First-principles data

Crystal  System  Functional  Remark  Ionization energy (IE) on the side nearer the dopant atoms [eV]  Ionization energy at the surface far from the dopants [eV]  Electron affinity (EA) at the face closest to the dopants [eV]  Electron affinity (EA) at the face farther from the dopants [eV]  Computed energy gap (counting any surface states) [eV]
a free-standing (110) film of 6 cation layers cut from rutile (P42/mnm) TiO2  2×1 cell, bare, doped with 1 Ce for Ti per 38 Å² cell, dopants in the outermost cation layer  r2SCAN+rVV10  not checked against measurements; the k-mesh can miss a band edge  5.86  7.63  4.49  6.26  1.4